First-principles data

TiGeO₃ (R3̄), vacant oxygen site
functional: the study of a defect (r2SCAN+rVV10, against HSE06's band edges)
defect formation energy (DFE) with EF at the center of the band gap, under defect-favoring growth conditions: 2.35 eV

chalcopyrite AgGaSe2 (I-42d), Se vacancy
functional: the study of a defect (r2SCAN, against HSE06's band edges)
defect formation energy (DFE) with EF at the center of the band gap, under defect-favoring growth conditions: 1.95 eV